First-principles data

B-Nb2O5 (space group C2/c), Ge substituting for Nb, 1 in 8 by mBEEF (remark: doubtful: it includes the strain energy of another functional's geometry) -> substitution energy 6.4 eV
Mg2CdHgTe4(11-20) surface (space group P3m1), thickness t = 9.2 Å by PET-OMAD-S (machine-learned potential) -> surface energy 0.2 J/m2